DFT results

With hybrid DFT (HSE06), we obtain for the Cu$_4$TiSe$_4$ (101) surface in I-42m (half a layer of Cu termination above Se, Cu, Se and CuTi, from the bulk band edges) a CBM depth below vacuum of 3.2 eV.